According to GGA-PBEsol, Sn3Ge3P7N (P-6) (remark: doubtful: the cell and its end members may not have kept one structure) has a mixing enthalpy with respect to P-6 Sn3Ge3N8 and P-6 Sn3Ge3P8 of -20.51 meV atom⁻¹.